First-principles data

According to DFT-PBE, pyrite-type ruthenium disulphide in Pa-3 (under uniaxial strain of -3% in the [111] direction) has an effective mass of electrons of 0.35 m₀.
At the DFT-PBEsol level, KLaTi2O6 in Amm2 (under uniaxial strain of +3% in the [100] direction) (remark: doubtful) shows an effective mass of electrons of 0.59 m₀.